## Si(100)-(2×1):H with one H bonded to each Si of every dimer, gain peak (mostly the O-C stretch of CH3 bonded to O) in the infrared difference spectrum (after less before, reacting groups only, field normal to the surface, 20 cm-1 line width) of the step Si-H* + Hf(OMe)4 → Si-Hf(OMe)3* + MeOH, cell area 1.2 nm²
r2SCAN+rVV10 results
remark: not checked against measurements; the product may have lower forms
increase in IIR per cell, reported as one line of the same peak amplitude: 100 km/mol